{"formula": "K4TiSiF12", "sg": "P-3m1", "xc": "derived from DFT (r²SCAN)", "r2SCAN mean-field band gap underlying one-shot GW [eV]": 5.32}
{"formula": "VO", "sg": "Pmmn", "case": "start: r²SCAN", "xc": "DFT (r²SCAN)", "r2SCAN mean-field band gap underlying one-shot GW [eV]": 1.54}
{"formula": "alpha-Sr2VO4", "sg": "I4/mmm", "case": "start: r²SCAN", "xc": "DFT (r²SCAN)", "r2SCAN mean-field band gap underlying one-shot GW [eV]": 0.32}
{"formula": "Al1 F2 H1 O1", "sg": "I4_1/amd", "xc": "derived from DFT (r²SCAN)", "r2SCAN mean-field band gap underlying one-shot GW [eV]": 6.37}